First-principles data

molybdenite (MoS2) (P63/mmc, no. 194), substitutional carbon on the sulfur site paired with substitutional chlorine on the sulfur site, 2H polytype, at the measured lattice, charge -1, atom: Cl with 3 Mo at 2.56 Å, 1 C at 2.81 Å and 8 S at 3.19 to 3.30 Å, part of the defect
functional: r2SCAN
ground-state Bader charge of Cl: -0.52 e

clean monoclinic ZrO2(-111) surface, Cl atom (in Cl3Ti; bonded to Ti, and to Zr of the surface) of the adsorbed product of the step TiCl3* → TiCl2* + Cl* (earlier: TiCl4 dissociates at its bond to Cl), adsorbed at an areal density of 0.75/nm²
functional: r2SCAN on r2SCAN+rVV10 geometries
remark: the product may have lower forms
Bader charge on Cl in the ground state: -0.62 e
QTAIM charge of Cl in the presence of the core hole, including the hole's charge: 0.05 e
increase in the adsorbate's Bader electron population with the core hole (an overestimate of the charge transfer): 0.24

hydroxylated anatase TiO2(001), with 4.7 terminal OH per nm², Cl atom (bonded to Si) of intact adsorbed SiHCl3, coverage 0.78 per nm²
functional: r2SCAN on r2SCAN+rVV10 geometries
remark: the real surface's full reconstruction is left out
Bader charge on Cl in the ground state: -0.74 e
QTAIM charge of Cl in the presence of the core hole, including the hole's charge: 0.03 e
increase in the adsorbate's Bader electron population with the core hole (an overestimate of the charge transfer): 0.16

trigonal Ta2C (P-3m1, no. 164), interstitial chlorine atom, another low-energy site, Cl takes the site of one C and kicks it out, Cl with 6 Ta neighbors and 0.01 Å from the nearest ideal C site, host C off-lattice
functional: r2SCAN
partial charge on chlorine from Bader analysis: -1.23 e
Cl Bader volume: 14.3 Å^3

wurtzite ZnO(10-10) bearing 11.9 F per nm² after fluorination, Cl atom (bonded to 2 Zn of the surface) of reacted TaCl5 (split into Cl4Ta (on F, O and Zn) and Cl (on Zn)), adsorbed at an areal density of 0.75/nm²
functional: r2SCAN on r2SCAN+rVV10 geometries
remark: the surface is metastable, as it has a lower form; other products may be lower
Bader charge on Cl in the ground state: -0.59 e
QTAIM charge of Cl in the presence of the core hole, including the hole's charge: 0.07 e
increase in the adsorbate's Bader electron population with the core hole (an overestimate of the charge transfer): 0.28

orthorhombic MoN (Pnma, no. 62), chlorine interstitial migration, at the highest saddle along [010] from the kick-out minimum (Cl in the N site), Cl with 4 Mo and 4 N nearest neighbours, displaced Mo host atoms
functional: r2SCAN
partial charge on chlorine from Bader analysis: -0.58 e
Cl Bader volume: 12.6 Å^3

an extra Cl atom in amorphous Ir45Ta55, in one cell, at the highest saddle of the easiest endless path, with nearby atoms Ta 2.33, Ta 2.36, Ta 2.38, Ta 2.46, Ir 2.51 Å away
functional: r2SCAN
remark: a learned potential made the glass
AIM charge of Cl: -0.89 e
approximate V̄_Cl per atom: 19.7 Å^3
Δr_max over all host atoms (found for Ta): 1.07 angstrom

hydroxylated α-Al2O3(1-102) (4.1 terminal OH/nm², 4.1 bridging OH/nm²), Cl atom (in Cl3Si; bonded to Si; one of 3 alike) of reacted SiCl4 (split into Cl3Si (on O) and Cl (on Al)), adsorbed at an areal density of 0.82/nm²
functional: r2SCAN on r2SCAN+rVV10 geometries
remark: other products may be lower
Bader charge on Cl in the ground state: -0.72 e
QTAIM charge of Cl in the presence of the core hole, including the hole's charge: 0.04 e
increase in the adsorbate's Bader electron population with the core hole (an overestimate of the charge transfer): 0.11
range (max − min) of Cl 2p3/2 shifts over like atoms in the initial-state approximation: 0.36 eV